Computed values

[HSE06 hybrid DFT] Fe₆BGe₂ (#189), point defect Si_Ge, 1 out of 6 (remark: doubtful: it includes the strain energy of another functional's geometry): energy of substitution = -0.52 eV
[r2SCAN+rVV10] NiCaN (#131), point defect Mg_Ni, 1 out of 8 (remark: doubtful: it includes the strain energy of another functional's geometry): energy of substitution = 0.55 eV